Computed values

formula, symmetry, case, functional, calculated E_g^dir [eV]
Ba₃B₆Ge₂O₁₆, #2, "+2% (001) biaxial strain, out-of-plane dimension fixed", DFT (PBEsol), 4.304
GaNi₂Ti₂P, #160, -, HSEsol, 0.800
InScYN₃, #156, biaxially strained by -1.5% in the (0001) plane, DFT (PBEsol), 1.857
KRbS₃, #36, uniaxially strained by -1.5% along [001], HSE06@PBE, 2.470
Ga₄TeSe₃, #156, "uniaxially strained by -2.25% along [11̄00], zero transverse strain", DFT-LDA, 0.313
HfAl₂PbO₆, #121, at 10 GPa, HSE06 hybrid DFT, 4.415
Pb4SnSe5, I4/mmm, "+2% biaxial strain in the (001) plane, other dimensions held", DFT (PBE), 0.263
Hf₂ScKO₆, #38, -, revPBE, 3.594